Simulation summary

* BaMg2AuAg in I4mm, No. 107, point defect K_Ba, on 1 of 5 sublattice sites: r²SCAN substitution energy 1.23 eV
* A15 Ta3Au in Pm-3n, No. 223, point defect Fe_Ta, on 1 of 24 sublattice sites: GGA-PBEsol substitution energy 0.41 eV
* V5Se4 in I4/m, No. 87, point defect Lu_V (12-fold site), on 1 of 15 sublattice sites: r²SCAN substitution energy 1.15 eV
* WO3 in P-421m, No. 113, point defect Ir_W, on 1 of 8 sublattice sites: GGA-PBEsol substitution energy 7.23 eV
* Ga3AlN3As in Cm, No. 8, point defect In_Al (site 1 of 2), on 1 of 4 sublattice sites: PET-OMat-S (machine-learned potential) substitution energy 2.33 eV
* NiAs-type TiS, point defect Fe_Ti, on 1 of 18 sublattice sites: r²SCAN+rVV10 (remark: doubtful: the cells may be in different spin or electronic states, so their differences needn't come from the stated change) substitution energy 2.31 eV
* SrScPO in Pmc21, No. 26, point defect Cl_O, on 1 of 8 sublattice sites: r²SCAN+D3(BJ) substitution energy 3.51 eV
* Ta2WSe4Te2 in P3m1, No. 156, point defect S_Te (site 1 of 2), on 1 of 8 sublattice sites: MS-PBEl (remark: doubtful: it includes the strain energy of another functional's geometry) substitution energy -0.85 eV
* Ta2WMo in F-43m, No. 216, point defect Nb_Mo, on 1 of 8 sublattice sites: HSE substitution energy 0.14 eV
* Mg8LaZn4 in C2/m, No. 12, point defect Li_Mg (12-fold site), on 1 of 16 sublattice sites: rev-vdW-DF2 (remark: doubtful: it includes the strain energy of another functional's geometry) substitution energy -0.11 eV
* MoRh3Al2 in P4/mmm, No. 123, point defect Fe_Rh (13-fold site), on 1 of 12 sublattice sites: HSE substitution energy 2.18 eV
* La2Pd3AuP4 in C222, No. 21, point defect Se_P (site 2 of 3), on 1 of 12 sublattice sites: HSE (remark: doubtful: it includes the strain energy of another functional's geometry) substitution energy 0.49 eV
* In4TeS3 in Pm, No. 6, point defect Bi_Te, on 1 of 4 sublattice sites: LDA (remark: doubtful: it includes the strain energy of another functional's geometry) substitution energy 1.42 eV
* Y4Zr3O12 in P-1, No. 2, point defect S_O (site 1 of 6), on 1 of 24 sublattice sites: GGA-PBEsol substitution energy 3.50 eV
* Nb3Al2C in P4132, No. 213, point defect Re_Nb, on 1 of 12 sublattice sites: r²SCAN+rVV10 substitution energy 1.10 eV
* SrAl2S4 in Cccm, No. 66, point defect Ge_Al, on 1 of 12 sublattice sites: PET-OMat-S+D3(BJ) (machine-learned potential) substitution energy 2.60 eV
* BaCu2Si in R-3m, No. 166, point defect Li_Cu, on 1 of 16 sublattice sites: vdW-DF-C09 (remark: doubtful: it includes the strain energy of another functional's geometry) substitution energy -0.01 eV
* Ti2Pt9Pd in P4/mmm, No. 123, point defect Co_Pt (site 3 of 4), on 1 of 18 sublattice sites: PET-OMat-S (machine-learned potential) substitution energy 0.52 eV
* BaAu3Ge in C2/m, Sb substituting for Ge, 1 in 6: HSE substitution energy 0.06 eV
* CaY2Cu in P4/mmm, No. 123, point defect Li_Cu, on 1 of 8 sublattice sites: PET-MAD-S 1.6 (machine-learned potential) substitution energy 0.66 eV
* Pt5Al in C2/m, No. 12, point defect Cu_Pt (site 2 of 3), on 1 of 30 sublattice sites: HSE substitution energy -0.06 eV
* ZnC4H2O4 in C2/c, No. 15, point defect Si_C (next to 1 H), on 1 of 16 sublattice sites: HSE (remark: doubtful: it includes the strain energy of another functional's geometry) substitution energy 1.79 eV
* W2MoVSe8 in Pmm2, Nb substituting for W (site 2 of 2), 1 in 4: HSE (remark: doubtful: it includes the strain energy of another functional's geometry) substitution energy -0.95 eV
* HfTaAg in P4/nmm, No. 129, point defect Mo_Ta, on 1 of 8 sublattice sites: GGA-PBEsol substitution energy -0.21 eV
* Pd2B in Pnnm, No. 58, point defect N_B, on 1 of 8 sublattice sites: PET-OMAD-S (machine-learned potential) substitution energy 2.24 eV
* LaZnGa3 in I4mm, No. 107, point defect Ge_Ga (5-fold site), on 1 of 15 sublattice sites: PET-OMat-S (machine-learned potential) substitution energy 0.31 eV
* Sn3Si5 in Pm, Er substituting for Sn (site 1 of 3), 1 in 12: GGA-PBEsol substitution energy 0.97 eV
* Ag2CuAsO4 in P1, Cl substituting for O (site 3 of 4), 1 in 16: r²SCAN (remark: doubtful) substitution energy 0.92 eV
* Pb3Sn3S4Se2 in P-1, No. 2, point defect Ga_Sn (next to 3 S and 3 Se), on 1 of 9 sublattice sites: LDA (remark: doubtful: it includes the strain energy of another functional's geometry) substitution energy 1.18 eV
* Zr5Sb3Se in P63/mcm, No. 193, point defect S_Se, on 1 of 4 sublattice sites: SOGGA substitution energy -1.05 eV
* Ca2PtGe3 in P6/mmm, No. 191, point defect Na_Ca (next to 8 Ge and 4 Pt), on 1 of 8 sublattice sites: r²SCAN (remark: doubtful) substitution energy 1.65 eV
* MgAgCuIn in F-43m, Zn substituting for In, 1 in 8: TM (remark: doubtful: it includes the strain energy of another functional's geometry) substitution energy -0.06 eV